{"compound": "an O vacancy with added H near the interface of amorphous HfO2 on amorphous SiO2", "system": "2.7 Å into the amorphous HfO2 from interface 1", "method": "r2SCAN meta-GGA", "remark": "one site in one model; a metastable level in HSE06; the glass itself may hold the carrier; the same calculation in HSE06 missed its lab check", "E(+1/0) − EV, with EV of amorphous HfO2 [eV]": 4.25}
{"compound": "interstitial O near the interface of amorphous HfO2 on amorphous Al2O3", "system": "5.5 Å into the amorphous Al2O3 from interface 1, bonded to 1 Al + 1 O at charge +1, bonded to 3 Al at charge -2", "method": "HISS", "remark": "one site in one model; a metastable level in HSE06; the same calculation in HSE06 missed its lab check", "E(0/-1) − EV, with EV of amorphous HfO2 [eV]": 2.33}